| compound | system | functional | distance from the Br atom to its nearest neighbour, Ta (charge +2) [Å] | displacement of the Br atom from the lattice site (charge +2) [Å] |
|---|---|---|---|---|
| orthorhombic Ta₃N₅ | Br-for-N substitution (Br_N), 8f site, 3-fold Ta coordination, ⟨d⟩ = 2.01 Å | DD-RSH-CAM | 2.54 | 1.10 |